Relaxed structures from a DFT study of interstitial O near the interface of Al2SiO5 on GaN(0001)

They can include metastable forms and reference structures, such as a clean host or a free molecule. Learned potentials proposed many of the starting structures, and made any amorphous part.

A periodic cell (Al30Ga75H4N75O77Si15, charge -2), relaxed in r2SCAN:
276
Lattice="11.4785 0 0 -0.4415 11.47 0 0.5053 -0.5656 23.5528" pbc="T T T"
N 0.491 1.693 0.015
N 10.276 7.858 0.045
N 1.001 10.147 0.029
N 3.591 0.899 0.11
N 8.075 5.565 0.082
N 7.226 8.647 0.071
N 9.386 10.89 0.096
Ga 8.428 0.715 0.528
Ga 7.576 3.74 0.543
Ga 1.457 5.288 0.527
Ga 3.671 7.524 0.511
Ga 5.381 1.47 0.569
Ga 2.28 2.242 0.615
Ga 10.684 3.002 0.615
Ga 4.532 4.504 0.566
Ga 9.881 6.016 0.576
Ga 6.683 6.847 0.565
Ga 0.577 8.348 0.626
Ga 5.848 9.877 0.589
Ga 2.818 10.548 0.596
Ga 8.94 9.092 0.709
Ga -0.316 11.411 0.678
N 8.474 0.688 2.52
N 7.607 3.743 2.53
N 1.44 5.294 2.538
N 3.627 7.558 2.532
N 5.399 1.445 2.553
N 2.296 2.21 2.585
N 10.692 2.977 2.581
N 4.521 4.496 2.561
N 9.831 6.044 2.559
N 6.728 6.814 2.565
N 0.563 8.335 2.578
N 8.954 9.104 2.643
N 5.847 9.882 2.572
N 2.757 10.613 2.576
N -0.336 11.388 2.617
Ga 6.719 0.184 3.196
Ga 3.632 0.933 3.186
Ga 0.542 1.71 3.219
Ga 8.919 2.472 3.17
Ga 5.842 3.234 3.169
Ga 2.754 4.004 3.168
Ga 11.158 4.771 3.169
Ga 8.051 5.533 3.158
Ga 4.958 6.288 3.151
Ga 1.889 7.055 3.195
Ga 10.279 7.816 3.212
Ga 7.16 8.59 3.191
Ga 4.08 9.335 3.175
Ga 1.002 10.116 3.219
Ga 9.363 10.902 3.213
N 8.929 2.466 5.141
N 5.84 3.235 5.141
N 2.748 3.991 5.149
N 11.15 4.76 5.142
N 8.053 5.525 5.137
N 4.953 6.29 5.13
N 6.725 0.182 5.165
N 3.627 0.934 5.163
N 0.544 1.697 5.187
N 1.872 7.06 5.164
N 10.273 7.827 5.175
N 7.163 8.591 5.162
N 4.072 9.349 5.154
N 0.987 10.121 5.182
N 9.372 10.891 5.174
Ga 11.578 -0.087 5.819
Ga 8.491 0.692 5.792
Ga 5.391 1.458 5.775
Ga 2.313 2.214 5.802
Ga 10.695 2.981 5.771
Ga 7.604 3.741 5.764
Ga 4.513 4.513 5.765
Ga 1.435 5.271 5.776
Ga 9.823 6.033 5.759
Ga 6.714 6.796 5.758
Ga 3.646 7.562 5.781
Ga 0.561 8.338 5.809
Ga 8.931 9.098 5.783
Ga 5.833 9.861 5.785
Ga 2.756 10.62 5.808
N 5.38 1.464 7.734
N 10.699 2.976 7.735
N 7.603 3.732 7.73
N 4.504 4.51 7.731
N 1.437 5.27 7.737
N 9.832 6.034 7.716
N 6.705 6.79 7.719
N 3.647 7.556 7.738
N 8.933 9.092 7.747
N 5.826 9.865 7.748
N 11.566 -0.096 7.796
N 8.5 0.688 7.751
N 2.306 2.204 7.785
N 0.572 8.354 7.774
N 2.748 10.615 7.784
Ga 6.715 0.198 8.338
Ga 8.053 5.533 8.313
Ga 3.641 0.921 8.41
Ga 0.524 1.697 8.389
Ga 8.939 2.474 8.375
Ga 5.822 3.248 8.369
Ga 2.755 4.005 8.393
Ga 11.155 4.758 8.351
Ga 4.947 6.277 8.404
Ga 1.892 7.052 8.38
Ga 10.277 7.82 8.353
Ga 7.156 8.572 8.35
Ga 4.066 9.321 8.415
Ga 9.347 10.865 8.424
Ga 0.991 10.136 8.461
N 8.072 5.546 10.247
N 6.706 0.227 10.265
N 8.949 2.489 10.343
N 5.813 3.264 10.325
N 11.169 4.751 10.308
N 1.898 7.045 10.316
N 10.308 7.81 10.295
N 7.14 8.557 10.29
N 3.64 0.911 10.388
N 0.503 1.69 10.358
N 2.744 4.003 10.372
N 4.94 6.253 10.371
N 4.062 9.289 10.371
N 9.299 10.853 10.414
N 0.977 10.168 10.481
Ga 2.288 2.201 10.892
Ga 7.598 3.79 10.871
Ga 9.834 6.038 10.855
Ga 6.716 6.775 10.914
Ga 0.585 8.317 10.934
Ga 5.84 9.874 10.866
Ga 11.483 -0.068 11.041
Ga 8.426 0.717 10.972
Ga 5.405 1.464 10.955
Ga 10.7 3.003 10.984
Ga 1.432 5.297 10.965
Ga 8.901 9.008 11.001
Ga 4.5 4.505 11.071
Ga 3.636 7.517 11.119
Ga 2.815 10.584 11.114
H 8.972 8.598 12.469
O 6.008 10.315 12.576
O 7.576 3.833 12.719
O 9.802 5.673 12.701
O 6.836 6.413 12.706
O 0.992 8.177 12.73
O 8.317 1.102 12.846
O 5.453 1.82 12.816
O 2.23 2.092 12.754
O 11.078 0.376 12.888
O 11.099 3.151 12.892
O 1.186 5.439 12.867
O 3.568 7.056 12.894
O 3.305 10.416 12.877
O 4.16 4.153 12.951
Al 0.613 1.767 13.523
Al 7.094 2.281 13.475
Al 11.138 4.825 13.508
Al 8.202 5.436 13.515
Al 3.861 2.237 13.624
Al 2.169 6.62 13.81
Al 9.497 0.187 13.86
O 8.142 10.097 13.977
Si 6.455 10.088 14.067
Si 0.566 8.803 14.158
Al 6.375 7.044 14.344
O 10.499 8.89 14.374
O 1.343 10.182 14.446
Si 2.878 10.777 14.377
Si 4.283 4.75 14.494
O 3.461 0.874 14.634
O 8.158 7.041 14.618
O 5.963 8.665 14.63
Al 8.861 8.644 14.822
O 8.793 4.49 14.881
O 5.566 5.594 14.871
O 6.463 -0.228 15.076
O 7.006 2.584 15.132
O 2.947 5.495 15.128
O 1.152 7.518 15.059
O 0.792 1.683 15.187
O 4.082 3.234 15.174
O 11.216 5.236 15.279
O 9.685 0.812 15.413
O 3.572 10.261 15.825
Si 9.788 4.752 16.055
O 8.735 9.3 16.373
Al 0.128 6.747 16.455
Al 5.661 -0.394 16.616
Al 1.117 0.896 16.628
Si 6.644 2.533 16.661
Al 3.747 2.374 16.804
O 5.349 1.49 16.851
O 10.073 3.362 16.889
O 0.817 10.63 16.905
Al 9.507 1.352 16.988
O 1.623 3.56 17.004
Al 2.73 4.997 17.03
O 9.732 6.107 16.981
O 2.744 1.01 17.322
O 11.178 8.194 17.316
O 6.779 6.93 17.446
Al 2.696 10.64 17.395
O 7.811 1.661 17.488
O 6.433 3.86 17.487
O 1.496 6.224 17.455
O 6.546 10.128 17.598
Al 11.635 3.251 17.813
O 3.914 3.846 17.82
O 3.947 6.589 17.753
Si 8.149 9.72 17.763
O 11.297 1.393 17.902
Si 0.422 9.43 17.952
O 9.378 -0.256 18.184
Al 8.406 6.747 18.211
O 2.049 9.047 18.194
O 4.249 10.8 18.182
Si 5.468 6.962 18.394
Al 2.482 7.325 18.514
O 8.424 8.478 18.773
Al 5.332 4.049 18.983
O 5.102 8.351 19.177
Al 5.509 10.094 19.195
O 11.227 10.155 19.19
Al 10.744 0.112 19.264
Al 7.492 1.623 19.307
O 11.206 4.062 19.267
O 8.796 5.347 19.306
O 5.817 5.756 19.43
O 9.007 2.546 19.607
O 7.107 -0.045 19.733
O 6.15 2.608 19.756
Si 9.651 4.101 19.793
O 2.016 6.937 20.096
O 4.409 4.271 20.608
O 10.717 0.898 20.883
O 5.397 10.113 21.11
O 1.514 2.589 21.198
O 1.736 -0.396 21.268
Al 5.615 5.667 21.329
O 9.333 7.541 21.292
O 7.604 1.434 21.446
O 10.034 3.732 21.386
O 11.396 5.939 21.358
O 6.346 7.477 21.394
O 0.299 8.595 21.446
O 2.986 9.057 21.36
O 8.035 10.026 21.392
Si 7.214 -0.42 21.465
Al 9.385 2.031 21.536
Si 6.113 2.739 21.549
O 6.795 4.245 21.531
O 2.145 4.799 21.493
Si 2.525 6.374 21.512
O 4.106 6.732 21.462
O 4.624 2.021 21.641
Al 3.266 3.296 21.564
Al 0.415 4.24 21.562
Al 4.704 8.473 21.573
Al 0.917 1.04 21.695
Al 7.852 8.282 21.713
Si 10.809 7.333 21.816
Si 1.557 9.58 21.798
H 4.139 0.44 22.642
H 8.524 4.964 22.615
H 9.861 10.262 22.628
N 7.157 -0.363 23.367
N 9.453 1.911 23.445
N 2.331 6.57 23.364
N 6.339 2.642 23.479
N 3.263 3.422 23.539
N 11.689 4.17 23.522
N 5.484 5.684 23.499
N 4.642 8.74 23.532

A periodic cell (Al30Ga75H4N75O77Si15, charge -2), relaxed in r2SCAN:
276
Lattice="11.4785 0 0 -0.4415 11.47 0 0.5053 -0.5656 23.5528" pbc="T T T"
N 0.494 1.693 0.031
N 2.748 3.987 0.029
N 11.183 4.749 0.047
N 10.319 7.855 0.042
N 1.027 10.129 0.001
N 3.601 0.907 0.103
N 8.095 5.582 0.109
N 7.254 8.685 0.098
N 9.41 10.896 0.096
N 1.911 7.085 0.395
Ga 8.445 0.714 0.534
Ga 5.383 1.495 0.585
Ga 2.285 2.239 0.648
Ga 10.683 3.003 0.639
Ga 7.586 3.752 0.562
Ga 4.525 4.554 0.58
Ga 1.475 5.304 0.635
Ga 9.904 6.042 0.64
Ga 6.731 6.884 0.635
Ga 3.688 7.543 0.6
Ga 5.838 9.89 0.589
Ga 2.829 10.538 0.599
Ga 0.62 8.334 0.686
Ga 8.987 9.095 0.721
Ga -0.28 11.396 0.677
N 8.486 0.693 2.52
N 7.617 3.753 2.538
N 5.408 1.46 2.555
N 2.312 2.203 2.606
N 10.691 2.976 2.599
N 4.533 4.517 2.571
N 9.847 6.057 2.605
N 6.762 6.826 2.603
N 3.713 7.588 2.635
N 5.857 9.903 2.57
N 2.771 10.615 2.579
N -0.321 11.399 2.617
N 1.44 5.237 2.653
N 0.534 8.384 2.662
N 8.964 9.114 2.652
Ga 1.906 7.066 3.098
Ga 6.732 0.196 3.197
Ga 3.643 0.928 3.196
Ga 0.549 1.715 3.228
Ga 8.924 2.473 3.181
Ga 5.848 3.249 3.175
Ga 2.774 3.995 3.21
Ga 11.162 4.763 3.216
Ga 8.073 5.539 3.188
Ga 4.99 6.297 3.202
Ga 7.172 8.615 3.204
Ga 4.103 9.357 3.217
Ga 9.382 10.909 3.216
Ga 10.285 7.834 3.26
Ga 1.012 10.133 3.251
N 8.935 2.468 5.147
N 5.852 3.237 5.145
N 1.883 7.068 5.145
N 6.736 0.187 5.165
N 3.64 0.936 5.17
N 0.551 1.701 5.194
N 2.77 3.984 5.183
N 11.146 4.758 5.18
N 8.061 5.527 5.158
N 4.975 6.286 5.169
N 10.271 7.832 5.214
N 7.171 8.602 5.174
N 4.086 9.369 5.186
N 1.002 10.139 5.21
N 9.382 10.897 5.177
Ga 11.586 -0.081 5.827
Ga 8.5 0.694 5.793
Ga 5.402 1.461 5.774
Ga 2.322 2.212 5.808
Ga 10.701 2.979 5.782
Ga 7.613 3.742 5.77
Ga 4.529 4.511 5.782
Ga 1.449 5.286 5.755
Ga 9.829 6.037 5.78
Ga 6.729 6.806 5.772
Ga 3.645 7.566 5.765
Ga 0.581 8.338 5.795
Ga 8.937 9.107 5.796
Ga 5.843 9.87 5.8
Ga 2.767 10.629 5.827
N 5.39 1.463 7.732
N 10.704 2.971 7.742
N 7.611 3.733 7.732
N 4.515 4.508 7.742
N 1.443 5.273 7.728
N 9.835 6.035 7.732
N 6.718 6.796 7.73
N 3.655 7.562 7.733
N 11.568 -0.095 7.802
N 8.506 0.688 7.751
N 2.311 2.199 7.787
N 0.578 8.358 7.772
N 8.937 9.095 7.757
N 5.835 9.867 7.762
N 2.757 10.62 7.797
Ga 6.724 0.197 8.336
Ga 11.161 4.757 8.337
Ga 8.058 5.532 8.314
Ga 10.286 7.823 8.346
Ga 3.651 0.924 8.406
Ga 0.531 1.695 8.386
Ga 8.944 2.473 8.371
Ga 5.833 3.245 8.362
Ga 2.756 4.004 8.372
Ga 4.952 6.285 8.388
Ga 1.899 7.054 8.361
Ga 7.163 8.576 8.358
Ga 4.071 9.322 8.416
Ga 9.352 10.865 8.422
Ga 0.997 10.136 8.452
N 8.072 5.542 10.246
N 6.715 0.221 10.262
N 8.952 2.484 10.338
N 5.824 3.257 10.312
N 2.742 3.998 10.35
N 11.164 4.744 10.296
N 1.903 7.045 10.3
N 10.314 7.806 10.291
N 7.143 8.557 10.298
N 3.65 0.916 10.379
N 0.508 1.684 10.356
N 4.943 6.257 10.352
N 4.061 9.293 10.38
N 9.301 10.844 10.409
N 0.984 10.17 10.471
Ga 9.834 6.033 10.841
Ga 5.416 1.459 10.936
Ga 2.294 2.199 10.872
Ga 7.603 3.785 10.863
Ga 1.43 5.294 10.921
Ga 6.715 6.773 10.898
Ga 0.591 8.319 10.908
Ga 5.843 9.873 10.866
Ga 11.485 -0.079 11.022
Ga 8.435 0.711 10.96
Ga 10.704 2.995 10.964
Ga 4.504 4.503 11.019
Ga 8.909 9.001 10.999
Ga 3.639 7.512 11.098
Ga 2.815 10.596 11.106
H 8.988 8.572 12.462
O 5.972 10.317 12.58
O 2.245 2.055 12.74
O 7.576 3.824 12.712
O 9.782 5.652 12.689
O 6.819 6.404 12.69
O 1.013 8.21 12.705
O 8.325 1.09 12.831
O 5.472 1.795 12.801
O 1.155 5.45 12.814
O 11.071 0.351 12.864
O 11.106 3.13 12.878
O 4.179 4.143 12.876
O 3.568 7.051 12.877
O 3.284 10.547 12.884
Al 0.613 1.732 13.489
Al 7.11 2.267 13.457
Al 11.13 4.809 13.463
Al 8.181 5.438 13.497
Al 3.88 2.212 13.567
Al 2.137 6.626 13.742
Al 9.498 0.17 13.844
O 8.135 10.083 13.944
Si 0.569 8.821 14.136
Si 6.45 10.078 14.058
Al 6.359 7.05 14.315
Si 4.284 4.746 14.409
O 10.501 8.909 14.36
Si 2.873 10.82 14.403
O 1.36 10.179 14.471
O 8.144 7.056 14.59
O 5.944 8.663 14.625
O 3.492 0.925 14.712
O 5.525 5.616 14.838
Al 8.858 8.647 14.796
O 8.687 4.533 14.913
O 2.873 5.385 15
O 1.13 7.505 15.002
O 6.486 -0.255 15.095
O 0.786 1.556 15.135
O 7.051 2.532 15.122
O 4.139 3.222 15.078
O 11.159 5.209 15.229
O 9.641 0.78 15.406
O 3.58 10.274 15.828
Si 9.737 4.745 16.041
Al 0.091 6.733 16.375
O 8.704 9.279 16.356
Al 3.836 2.252 16.622
Si 6.668 2.514 16.64
Al 5.239 11.017 16.624
Al 1.132 0.993 16.672
O 5.405 1.435 16.832
Al 2.497 4.74 16.758
O 9.969 3.346 16.866
O 1.394 3.389 16.915
O 0.815 10.693 16.943
Al 9.464 1.27 16.992
O 9.768 6.09 16.997
O 1.549 6.159 17.204
O 2.779 1.028 17.329
O 11.209 8.186 17.261
O 6.358 3.851 17.422
Al 2.69 10.658 17.395
O 7.81 1.688 17.533
O 4.156 6.867 17.518
O 3.809 3.82 17.575
O 6.891 6.932 17.569
O 6.555 10.108 17.641
Al 11.462 3.206 17.833
Si 8.162 9.698 17.764
O 11.229 1.373 17.922
Si 0.426 9.431 17.92
Al 2.589 7.307 18.137
O 2.054 9.023 18.112
O 9.363 -0.279 18.175
O 4.249 10.774 18.185
Al 8.508 6.784 18.27
Si 5.523 7.028 18.413
Al 5.194 4.078 18.83
O 8.529 8.512 18.798
O 11.153 4.091 19.243
Al 5.513 10.131 19.232
O 11.217 10.113 19.178
Al 10.721 0.062 19.276
Al 7.414 1.733 19.335
O 5.206 8.376 19.311
O 8.783 5.409 19.397
O 5.636 5.742 19.444
O 2.264 6.59 19.64
O 8.944 2.625 19.665
O 6.042 2.72 19.738
O 7.069 0.044 19.761
Si 9.65 4.16 19.859
O 3.808 4.295 20.223
Si 3.031 5.714 20.681
O 10.68 0.891 20.874
O 5.375 10.162 21.137
O 2.994 9.065 21.229
O 1.696 -0.414 21.279
O 1.427 2.621 21.256
O 11.262 5.903 21.257
O 9.373 7.651 21.324
O 10.035 3.732 21.434
O 4.139 6.63 21.43
O 6.406 7.561 21.418
O 0.387 8.513 21.377
O 8.031 10.107 21.377
Si 7.177 -0.386 21.485
O 7.516 1.562 21.45
Al 9.368 2.049 21.537
O 6.6 4.316 21.511
Al 5.804 5.886 21.492
Al 4.654 8.478 21.518
O 4.566 2.198 21.618
Si 6.105 2.762 21.593
Al 3.116 3.264 21.639
Al 0.877 1.026 21.715
Al 0.378 4.309 21.698
O 2.086 4.904 21.7
Si 10.849 7.322 21.808
Al 7.905 8.376 21.76
Si 1.584 9.542 21.765
H 4.12 0.406 22.635
H 8.604 5.018 22.642
H 9.893 10.268 22.628
N 7.16 -0.329 23.364
N 9.446 1.911 23.443
N 6.33 2.68 23.484
N 5.544 5.748 23.534
N 4.646 8.74 23.496

A periodic cell (Al30Ga75H4N75O77Si15, charge -2), relaxed in r2SCAN:
276
Lattice="11.4785 0 0 -0.4415 11.47 0 0.5053 -0.5656 23.5528" pbc="T T T"
N 0.965 10.143 0.025
N 3.534 0.925 0.064
N 0.411 1.679 0.063
N 2.626 3.97 0.122
N 11.108 4.752 0.07
N 8.012 5.581 0.123
N 10.252 7.854 0.082
N 7.177 8.671 0.11
N 9.339 10.884 0.11
N 1.831 7.088 0.33
Ga 8.381 0.7 0.558
Ga 5.324 1.488 0.568
Ga 7.503 3.748 0.553
Ga 4.433 4.544 0.585
Ga 6.641 6.874 0.632
Ga 3.602 7.541 0.594
Ga 5.769 9.881 0.591
Ga 2.775 10.538 0.588
Ga 2.195 2.205 0.695
Ga 10.607 3.005 0.662
Ga 1.375 5.332 0.699
Ga 9.822 6.043 0.659
Ga 0.559 8.34 0.703
Ga 8.91 9.087 0.735
Ga -0.359 11.381 0.705
N 8.432 0.695 2.53
N 5.352 1.466 2.534
N 7.554 3.753 2.525
N 2.255 2.195 2.627
N 10.636 2.982 2.612
N 4.473 4.518 2.565
N 9.786 6.062 2.615
N 6.693 6.828 2.596
N 3.647 7.59 2.621
N 5.8 9.908 2.567
N 2.724 10.626 2.567
N -0.379 11.401 2.634
N 1.38 5.259 2.681
N 0.489 8.389 2.67
N 8.907 9.119 2.66
Ga 1.854 7.082 3.149
Ga 6.676 0.202 3.197
Ga 3.598 0.93 3.207
Ga 0.489 1.716 3.248
Ga 8.865 2.478 3.185
Ga 5.791 3.253 3.176
Ga 2.716 3.999 3.213
Ga 11.099 4.771 3.233
Ga 8.009 5.543 3.183
Ga 4.927 6.302 3.201
Ga 7.115 8.618 3.201
Ga 4.05 9.361 3.212
Ga 9.325 10.911 3.232
Ga 10.232 7.842 3.262
Ga 0.967 10.143 3.253
N 8.898 2.48 5.144
N 5.815 3.249 5.136
N 8.023 5.539 5.146
N 6.701 0.203 5.158
N 3.609 0.953 5.169
N 0.516 1.715 5.2
N 2.732 3.996 5.174
N 11.109 4.77 5.183
N 4.934 6.299 5.16
N 1.849 7.084 5.154
N 10.236 7.849 5.208
N 7.134 8.617 5.162
N 4.05 9.384 5.176
N 0.97 10.159 5.204
N 9.348 10.913 5.182
Ga 11.553 -0.065 5.835
Ga 8.466 0.709 5.8
Ga 5.371 1.475 5.78
Ga 2.288 2.228 5.816
Ga 10.664 2.991 5.787
Ga 7.578 3.755 5.766
Ga 4.491 4.523 5.778
Ga 1.414 5.297 5.757
Ga 9.793 6.053 5.773
Ga 6.694 6.822 5.759
Ga 3.614 7.586 5.77
Ga 0.546 8.361 5.794
Ga 8.901 9.124 5.793
Ga 5.811 9.886 5.793
Ga 2.735 10.647 5.827
N 5.379 1.484 7.729
N 10.687 2.988 7.735
N 7.598 3.75 7.719
N 4.494 4.526 7.728
N 1.426 5.295 7.713
N 9.821 6.06 7.714
N 6.706 6.823 7.705
N 3.638 7.591 7.725
N 8.921 9.126 7.745
N 5.825 9.892 7.745
N 11.557 -0.066 7.8
N 8.495 0.71 7.753
N 2.295 2.227 7.786
N 0.566 8.391 7.752
N 2.744 10.653 7.787
Ga 6.714 0.218 8.338
Ga 11.148 4.774 8.325
Ga 8.043 5.555 8.29
Ga 1.876 7.077 8.346
Ga 10.275 7.854 8.321
Ga 7.153 8.6 8.348
Ga 3.637 0.957 8.409
Ga 0.518 1.723 8.4
Ga 8.934 2.496 8.38
Ga 5.82 3.27 8.353
Ga 2.735 4.034 8.383
Ga 4.944 6.305 8.358
Ga 4.063 9.359 8.398
Ga 0.988 10.167 8.448
Ga 9.348 10.889 8.428
N 8.074 5.569 10.209
N 10.322 7.849 10.249
N 6.729 0.243 10.264
N 8.96 2.509 10.344
N 5.828 3.291 10.292
N 11.161 4.762 10.261
N 4.956 6.286 10.301
N 1.887 7.076 10.27
N 7.156 8.588 10.283
N 4.076 9.35 10.35
N 3.659 0.964 10.376
N 0.516 1.724 10.363
N 2.728 4.043 10.354
N 9.331 10.874 10.414
N 0.997 10.214 10.452
Ga 7.606 3.821 10.839
Ga 9.847 6.073 10.778
Ga 5.437 1.494 10.92
Ga 2.297 2.243 10.892
Ga 1.395 5.334 10.946
Ga 6.722 6.8 10.866
Ga 0.592 8.361 10.892
Ga 5.856 9.898 10.873
Ga 11.516 -0.033 11.043
Ga 8.459 0.727 10.954
Ga 10.716 3.037 10.998
Ga 4.504 4.547 10.998
Ga 3.644 7.558 11
Ga 8.926 9.024 10.986
Ga 2.823 10.638 11.089
H 9.066 8.602 12.446
O 9.807 5.765 12.594
O 6.871 6.428 12.647
O 6.091 10.295 12.589
O 7.622 3.846 12.693
O 1.05 8.334 12.671
O 8.417 1.06 12.832
O 5.569 1.802 12.787
O 2.298 2.078 12.76
O 4.264 4.146 12.828
O 1.057 5.552 12.803
O 3.623 7.143 12.751
O 11.17 0.386 12.906
O 11.157 3.183 12.894
O 3.348 10.643 12.856
Al 7.212 2.267 13.417
Al 8.255 5.458 13.435
Al 3.969 2.298 13.508
Al 0.671 1.812 13.571
Al 11.018 4.867 13.557
Al 2.241 6.631 13.641
Al 9.59 0.119 13.834
O 8.253 10.01 13.973
Si 0.688 8.886 14.136
Si 6.569 10.03 14.064
Al 6.407 7.029 14.278
Si 4.307 4.797 14.388
O 10.627 8.852 14.448
Si 2.952 10.892 14.38
O 1.423 10.287 14.473
O 9.206 4.503 14.624
O 8.193 6.987 14.578
O 6.014 8.636 14.631
O 3.643 0.999 14.708
O 2.929 5.479 14.776
O 5.616 5.592 14.809
Al 8.973 8.555 14.835
O 4.281 3.26 15.017
O 1.426 7.626 14.963
O 6.645 -0.307 15.121
O 7.352 2.505 15.085
O 0.914 1.753 15.237
O 11.299 5.397 15.346
O 9.807 0.629 15.425
O 3.666 10.3 15.775
Si 9.834 4.842 16.058
Al 0.59 6.718 16.271
Al 4.023 2.133 16.406
O 8.732 9.138 16.41
Si 6.905 2.41 16.577
Al 5.321 10.939 16.603
Al 1.24 1.212 16.817
O 5.606 1.386 16.751
O 10.04 3.459 16.861
Al 9.514 0.855 17.04
O 9.435 6.053 17.003
O 0.825 10.798 16.999
O 2.949 1.007 17.243
O 11.427 8.076 17.178
O 6.686 3.788 17.338
Al 2.739 10.676 17.335
O 1.702 5.943 17.378
O 7.96 1.551 17.544
O 1.403 3.073 17.532
O 4.059 3.568 17.549
O 6.764 6.897 17.646
O 4.09 6.876 17.663
O 6.558 9.966 17.669
Si 0.481 9.424 17.848
Si 8.142 9.498 17.814
Al 2.526 4.391 17.894
O 11.079 1.266 18.023
Al 11.248 3.103 18.03
O 2.123 9.068 18.025
O 4.3 10.758 18.149
Al 2.531 7.333 18.238
Al 8.385 6.652 18.294
O 8.913 10.958 18.258
Si 5.438 6.989 18.525
Al 5.475 4.014 18.595
O 8.478 8.351 18.877
O 11.22 9.967 19.15
Al 5.503 10.1 19.239
Al 7.436 1.67 19.324
Al 10.709 -0.1 19.352
O 11.055 4.1 19.396
O 5.143 8.349 19.437
O 3.064 4.69 19.537
O 8.638 5.37 19.513
O 5.574 5.601 19.464
O 8.91 2.599 19.728
O 6.09 2.717 19.7
O 7.071 0.002 19.752
O 1.952 7.027 19.827
Si 9.531 4.157 19.964
Si 2.726 5.89 20.596
O 10.6 0.816 20.916
O 5.313 10.188 21.145
O 1.623 -0.399 21.281
O 1.283 2.626 21.328
O 11.23 5.919 21.315
O 4.034 6.554 21.314
O 2.935 9.106 21.284
O 6.324 7.517 21.448
O 9.296 7.604 21.378
O 7.966 10.067 21.392
Si 7.131 -0.396 21.497
O 7.435 1.529 21.459
O 4.437 2.632 21.451
O 9.914 3.728 21.534
O 6.647 4.353 21.506
Al 5.714 5.854 21.5
Al 4.592 8.471 21.479
O 0.266 8.57 21.453
Al 9.295 2.015 21.568
Si 6.066 2.845 21.554
Al 11.743 4.301 21.718
O 2.041 4.9 21.694
Al 0.772 1.004 21.76
Al 2.886 3.305 21.818
Al 7.827 8.337 21.774
Si 1.508 9.556 21.791
Si 10.779 7.332 21.854
H 4.016 0.367 22.595
H 9.824 10.252 22.643
H 8.523 5.023 22.657
N 7.103 -0.34 23.373
N 6.228 2.678 23.435
N 9.37 1.894 23.466
N 5.444 5.728 23.512
N 4.583 8.729 23.482
